When In2GaBSb4 (Pmm2, #25) is calculated with r2SCAN+SOC, the formation enthalpy is 0.04 eV/atom.
When Ga4NPSbAs (I-4) is calculated with M06-SX, the mean atomic volume is 19.6 Å³/atom.